DFT results

formula, space group, case, method, average outward relaxation of the first-neighbor shell around the defect [Å], maximum change in position of a host atom [Å]
Zr3C2S, "P63/mmc, No. 194", "neutral Zr vacancy (V_{Zr}) (3-fold site), simulation box of 48 atoms", r2SCAN, 0.119, 0.120